We ran r²SCAN on AlInV2O8 (C2/m) (remark: doubtful) and found that its reciprocal of the direction-averaged inverse hole effective mass is 2.038 m₀.

We ran PBEsol on triclinic Al2Se2S (P1, no. 1) (remark: doubtful: it relaxed to a cell whose proportions differ from the given one's by over 8%) and found that its reciprocal of the direction-averaged inverse hole effective mass is 0.947 m₀ and its mixing enthalpy with respect to Imm2 Al2S3 and Imm2 Al2Se3 is 4.664 meV/atom.

When monoclinic Mg2Zn2Sn3HgTe8 (C2, no. 5) is calculated with PBEsol, the reciprocal of the direction-averaged inverse hole effective mass is 0.407 m₀.

When orthorhombic Mg2AgGaSe2S2 (Fmm2, no. 42) is calculated with r²SCAN (remark: doubtful: two programs disagree under PBEsol), the reciprocal of the direction-averaged inverse hole effective mass is 1.895 m₀.

When a sheet of MoSeTe (P63mc) (2 layers) is calculated with LDA (remark: doubtful), the reciprocal of the direction-averaged inverse hole effective mass is 1.761 m₀.

We ran r²SCAN on orthorhombic Zn2InAsN4 (Pmn21, no. 31) and found that its reciprocal of the direction-averaged inverse hole effective mass is 0.463 m₀.

When tetragonal NaAlPo2 (I4/mcm, no. 140) is calculated with r²SCAN (remark: doubtful), the reciprocal of the direction-averaged inverse hole effective mass is 0.616 m₀.

When orthorhombic Sn3GeS4Se4 (P222, no. 16) is calculated with rVV10, the reciprocal of the direction-averaged inverse hole effective mass is 2.207 m₀, the frequency of the highest optical mode at Γ in the computed cell is 359.9 cm-1 and the mixing enthalpy with respect to Pccm SnSSe and Pccm GeSSe is 6.180 meV/atom.

We ran r²SCAN on tetragonal Cd2ZnSeTe2 (I-4m2, no. 119) and found that its reciprocal of the direction-averaged inverse hole effective mass is 0.223 m₀.

We ran PBEsol on monoclinic CuIrS2 (P21/m, no. 11) (remark: doubtful) and found that its reciprocal of the direction-averaged inverse hole effective mass is 0.786 m₀.

We ran r²SCAN+D4 on monoclinic Al5NAs4 (Cm, no. 8) (remark: doubtful) and found that its reciprocal of the direction-averaged inverse hole effective mass is 0.454 m₀.

When orthorhombic Cs4Mg2Cd2Sb3As (Fmm2, no. 42) is calculated with PBEsol (remark: doubtful: the gap is so narrow that the bands may be inverted), the reciprocal of the direction-averaged inverse hole effective mass is 0.382 m₀.

When monoclinic Cs3Bi3S3Te2Se (Cm, no. 8) is calculated with r²SCAN (remark: doubtful), the reciprocal of the direction-averaged inverse hole effective mass is 0.889 m₀.

We ran BEEF-vdW on monoclinic ordered Hf0.6Ti0.4S2 (C2/m, no. 12) and found that its reciprocal of the direction-averaged inverse hole effective mass is 0.724 m₀.

We ran PBEsol on RbLiZnS2 (I-4m2) (remark: doubtful: it relaxed to a cell whose proportions differ from the given one's by over 8%) and found that its reciprocal of the direction-averaged inverse hole effective mass is 0.732 m₀.

We ran r²SCAN+D3(BJ)-ATM on BiNO4 (Aem2) (remark: doubtful) and found that its reciprocal of the direction-averaged inverse hole effective mass is 3.918 m₀.

When palmierite-type strontium orthovanadate is calculated with mBJ (remark: doubtful), the reciprocal of the direction-averaged inverse hole effective mass is 2.671 m₀.

We ran rVV10 on orthorhombic aluminum selenide (Cmc21, no. 36) and found that its reciprocal of the direction-averaged inverse hole effective mass is 0.516 m₀, its G_VRH is 18.44 GPa, its isotropic Young's modulus in the Voigt–Reuss–Hill (VRH) scheme is 47.59 GPa and its Poisson's ratio (Hill) is 0.290.

We ran vdW-DF2 on cubic Ti4Fe3RuAl8 (P-43m, no. 215) (remark: doubtful: the gap is so narrow that the bands may be inverted) and found that its reciprocal of the direction-averaged inverse hole effective mass is 0.833 m₀.

When hexagonal KAuCl2 (P63/mmc, no. 194) is calculated with MS1 (remark: doubtful), the reciprocal of the direction-averaged inverse hole effective mass is 2.536 m₀.

We ran PBEsol+U on tetragonal K2LiAg3V2O8 (P-4, no. 81) (remark: doubtful) and found that its reciprocal of the direction-averaged inverse hole effective mass is 1.816 m₀.

We ran SCAN+rVV10 on Cu2CdGeS4 (I-42m) and found that its reciprocal of the direction-averaged inverse hole effective mass is 0.325 m₀ and its median of the optical transition energies is 4.645 eV.

We ran rVV10 on an atomically thin sheet of monoclinic HfSn2S2Se4 (C2/m, no. 12) (thickness 1 layer) (remark: doubtful: the gap is so narrow that the bands may be inverted) and found that its reciprocal of the direction-averaged inverse hole effective mass is 0.273 m₀.

When Ge2PtS2Te2 (C2/m) is calculated with BEEF-vdW (remark: doubtful: the gap is so narrow that the bands may be inverted), the reciprocal of the direction-averaged inverse hole effective mass is 0.469 m₀.